Simulation summary

HSE06 hybrid DFT run on Na2PbO2 (Pbcn) finished: calculated VBM–CBM gap = 3.3 eV
r2SCAN meta-GGA run on Fe1 Ga2 Zr6 (P-62m) finished: modulus of rigidity (G) = 50 GPa, Young's modulus = 130 GPa
HSE06 hybrid DFT run on Ca1 Dy2 S4 (I-42d) finished: crystal density = 5.62 g/cm^3, formation energy ΔE_cp relative to the most competing phases = 41 meV atom⁻¹
r2SCAN meta-GGA run on Y3ZrO (Pm-3m) finished: largest local moment = 1.22 Bohr magnetons, magnetization = 0.00 T, magnitude of the spin polarisation P at the Fermi energy = 0.00 %, ferromagnetic stabilization energy relative to the lowest competing magnetic order = -121 meV per magnetic atom
Meep, on r2SCAN+U with the gap of HSE06 run on brunogeierite (iron orthogermanate) finished: wire-grid PER at 193 nm = 17.8 dB, pass-axis transmittance of the wire grid at 193 nm = 40 %
r2SCAN+rVV10 run on Sn1 Ti3 (Pm-3m) finished: ΔH_f = -0.3 eV atom⁻¹
the Boltzmann equation for a metal (on r2SCAN's electron-phonon coupling, with PBEsol's spin-orbit correction) run on C2 Hf1 Nb1 (R-3m) finished: electron MFP at 300 K (r²SCAN, incl. SOC correction if any) = 5.1 nm, intrinsic (phonon-limited) resistivity ρ_e-ph at T = 300 K (r²SCAN plus SOC correction, if any) = 21.56 μΩ·cm, r2SCAN resistivity of a square wire of width 8 nm at 300 K, including any spin-orbit correction = 34.6 μΩ·cm, electron Drude lifetime τ_D at T = 300 K from r2SCAN, with spin–orbit correction if any = 6.7 fs, resistivity anisotropy ρ_max/ρ_min (r2SCAN, with any spin-orbit correction) = 1.14, ρ_ph(300 K) along the best-conducting direction (r2SCAN, SOC-corrected where applicable) = 19.77 μΩ·cm
r2SCAN meta-GGA run on Te4 Zr1 (I41/amd) finished: net magnetic moment μ = 0.0 μB per atom